HgMoO4 (C2/c) by PBEsol (remark: without LO-TO splitting) => highest-frequency Γ mode without LO–TO splitting 911 1/cm
PbCl2F (I4/mmm) by PBEsol => heat of formation -1.2 eV per atom
ZrVAl2 (P4/mmm) by HSE06 (remark: doubtful) => Fermi velocity averaged over the Fermi surface 4.527 10⁵ m/s
RbLiCdO₂ (P3m1) by MACE-MPA-0 (machine-learned potential) => lowest optical phonon frequency at Γ (imaginary shown as negative) 66.24 1/cm
IrSbP (P2₁/c), biaxial ε_∥ = -1.5%, (001) plane by r2SCAN+SOC => computed band gap 0.9 eV
ScNb2Si2 (P4/mbm) by LDA => heat of formation -0.8 eV per atom
Zr₃C₂ (C2/m), lattice fixed to that of Ti₃C₂ by r2SCAN => electron-phonon coupling constant λ 0.391, mean free path of electrons at 300 K 6.883 nm
V6N (P-31m) by MACE-MPA-0 (machine-learned potential) => heat of formation -0.3 eV per atom
Ag₂GeCdCl₆ (R3) by HSE06 => lowest optical phonon frequency at Γ (imaginary shown as negative) 20.12 1/cm
Si₃C (P4̄m2), biaxial ε_∥ = -0.8%, (001) plane by PET-OMat-S (machine-learned potential) => strain-induced change in total energy 1.153 meV atom⁻¹, average in-plane stress (tensile positive) -1.537 GPa
ScAg₂Ga₂ (I4/mmm), lattice fixed to that of YAg₂Ga₂ by HSE06 => computed band gap 0.0 eV
InGa₂N₂As (Imm2) by PBEsol (remark: without LO-TO splitting) => highest-frequency Γ mode without LO–TO splitting 644 1/cm
WRh₃ (I4/mmm), P = 5 GPa by r2SCAN => DOS within ~0.2 eV of E_F 0.990 states/eV per atom, Fermi velocity averaged over the Fermi surface 3.382 10⁵ m/s
VPd7 (I4/mmm), -1% uniaxial strain along [110] by optB88-vdW => computed band gap 0.0 eV
TiAg3 (P63/mmc), +2% biaxial strain in the (0001) plane by HSE06 => magnetization M 0.5 μB per atom
Na2Al2S3Se (C2) by MACE-MPA-0+D3(BJ) (machine-learned potential) => heat of formation -1.2 eV per atom